Calculated properties

aluminum telluride (Al7Te10) (R32)
functional: r2SCAN+rVV10
formation energy: -0.52 eV atom⁻¹

sodium manganese oxide (NaMn3O7) (R-3), v(O)[0], O-rich chemical potentials
functional: r2SCAN
E_form: 1.14 eV

SrCa2GeS4 (Cm)
functional: r2SCAN
shear modulus of elasticity: 28 GPa
modulus of elasticity: 71 GPa

strontium calcium ruthenium oxide (Sr2Ca2Ru2O9) (P321)
functional: HSE06
calculated minimum direct energy gap: 2.80 eV
volumetric mass density: 4.86 g/cc
energy relative to competing phases: 44 meV/atom

Bi4TeSe5 (P-3m1)
functional: r2SCAN+rVV10
cell volume per atom: 30.5 Å^3/atom

ordered Hf0.5Zr0.5O2 (P2_1)
functional: r2SCAN
volumetric mass density: 7.92 g/cc
energy relative to competing phases: 0 meV/atom
cohesive energy: 7.67 eV atom⁻¹

Ag16Hg7PdGe8S32 (P1)
functional: r2SCAN, without spin-orbit coupling, averaged at 300 K, over all directions
average hole effective mass: 4.75 m_e

Cs2Rb2(BF4)2Te (R-3m)
functional: r2SCAN
net spin moment: 0.00 μB/atom

molybdenum platinum silicide (MoPt5Si) (P4/mmm), (001)-oriented surface
functional: r2SCAN
E_surf: 1.55 J m⁻²

α-lanthanum metaborate
functional: PBEsol
volumetric mass density: 4.26 g/cc
energy relative to competing phases: 29 meV/atom
measured: density 4.2 g/cm³ (single crystal, X-ray density, X-ray diffraction)

Cu16ZnGa6ZrB8S32 (C2)
functional: r2SCANh
cell volume per atom: 16.4 Å^3/atom

nickel tin fluoride (NiSnF8) (P-1)
functional: r2SCAN+rVV10
shear modulus of elasticity: 20 GPa
modulus of elasticity: 50 GPa

Cu8Ni4Fe3AlS16 (P-4), v(Cu)[0], Cu-rich chemical potentials
functional: r2SCAN
E_form: 1.13 eV

CaFe2O4-type BaLa2O4
functional: HSE06
calculated band gap: 4.54 eV

Bi4Te3Se3 (R3m), (10-17) surface
functional: r2SCAN+rVV10
E_surf: 0.48 J m⁻²

Zn2MoO4 (P4122)
functional: r2SCAN
shear modulus of elasticity: 69 GPa
modulus of elasticity: 184 GPa

intermetallic Nb3Au2 (I4/mmm), spin-restricted
functional: r2SCAN
formation energy: -0.19 eV atom⁻¹

ordered Ga0.5Al0.5AsO4 (P-1), (01-1)-oriented surface
functional: r2SCAN+rVV10
electron affinity at the semilocal level: 5.81 eV
E_vac − E_VBM (semilocal DFT): 8.16 eV

Hf3TeSe (P4/mmm)
functional: r2SCAN+rVV10
shear modulus of elasticity: 48 GPa
modulus of elasticity: 114 GPa

Pd2CuAl3 (P-3m1)
functional: r2SCAN
shear modulus of elasticity: 60 GPa
modulus of elasticity: 161 GPa

intermetallic Ni3Pt13Cu2 (P-31m)
functional: r2SCAN
cell volume per atom: 14.3 Å^3/atom

Sr2TaO3N (Immm)
functional: r2SCAN
formation energy: -2.75 eV atom⁻¹

intermetallic ZrNbBi (I4/mmm)
functional: r2SCAN+rVV10
compression modulus: 117 GPa

scandium titanium tungsten nitride (Sc4Ti3WN8) (R-3m)
functional: PBEsol
net spin moment: 0.00 μB/atom